Calculations on the neutral P<sub>N</sub> defect in Al<sub>6</sub>PN<sub>2</sub>As<sub>3</sub> (space group P31m, no. 157) (36-atom supercell, referenced to the pure elements) with PET-OMAD-S+D3(BJ) (machine-learned potential) yield an E<sub>f</sub> of 1.01 eV. With GGA-PBEsol, we obtain for the neutral Cu<sub>i</sub> defect in selenium (Se) (space group P3<sub>1</sub>21, no. 152) (27-atom supercell, referenced to the pure elements) an E<sub>f</sub> of 1.22 eV. Calculations on a neutral Ti vacancy (site 2 of 2) in Ti3MoSi8 (space group Imm2) (36-atom cell, from the pure elements) with PET-OMat-S (machine-learned potential) yield an E<sub>f</sub> of 2.63 eV. With GGA-PBE, we obtain for the neutral V<sub>Se</sub> defect in Hf<sub>2</sub>S<sub>3</sub>Se (space group P3m1, no. 156) (24-atom supercell, referenced to the pure elements) (remark: doubtful: it includes the strain energy of another functional's geometry) an E<sub>f</sub> of 1.48 eV. With SevenNet-0 (machine-learned potential), we obtain for a neutral Si interstitial in HfGeSi4N8 (space group I-4) (28-atom cell, from the pure elements) an E<sub>f</sub> of 3.36 eV. Calculations on a neutral Ge vacancy in MgZnSiGeO6 (space group R3) (40-atom cell, from the pure elements) with GGA-PBE yield an E<sub>f</sub> of 9.53 eV. Calculations on the neutral V<sub>Ge</sub> defect in indium germanate (In<sub>2</sub>Ge<sub>2</sub>O<sub>7</sub>) (space group Fd-3m, no. 227) (44-atom supercell, referenced to the pure elements) with vdW-DF (remark: doubtful: it includes the strain energy of another functional's geometry) yield an E<sub>f</sub> of 10.36 eV. Calculations on the neutral V<sub>Si</sub> defect (site 2 of 2) in TaSiC<sub>2</sub> (space group P3m1, no. 156) ((0001) biaxial strain ε = +1.5% (indexed on the ordered crystal's axes), 32 atoms per cell, elemental reference states) with PW91 (remark: doubtful: it includes the strain energy of another functional's geometry) yield an E<sub>f</sub> of 5.10 eV. With r²SCAN+rVV10, we obtain for the neutral Ga<sub>Al</sub> defect in ScGaAlN<sub>3</sub> (space group P3m1, no. 156) (24-atom supercell, referenced to the pure elements) (remark: doubtful: it includes the strain energy of another functional's geometry) an E<sub>f</sub> of 2.29 eV. With GGA-PBE, we obtain for the neutral Ag<sub>Cu</sub> defect (site 6 of 6) in AuAg<sub>3</sub>Cu<sub>8</sub>Sn<sub>4</sub> (space group Cm, no. 8) (32-atom supercell, referenced to the pure elements) an E<sub>f</sub> of 0.13 eV. With PET-MAD-S 1.6 (machine-learned potential), we obtain for the neutral V<sub>Se</sub> defect (site 1 of 2) in Bi<sub>3</sub>SbSe<sub>2</sub>Te<sub>4</sub> (space group Cm, no. 8) (30-atom supercell, referenced to the pure elements) (remark: doubtful: it includes the strain energy of another functional's geometry) an E<sub>f</sub> of 1.66 eV. With GGA-PBE, we obtain for the neutral Li<sub>i</sub> defect in silica (SiO<sub>2</sub>) (space group P6<sub>3</sub>22, no. 182) (oxygen-rich, 36 atoms/cell) an E<sub>f</sub> of 1.71 eV.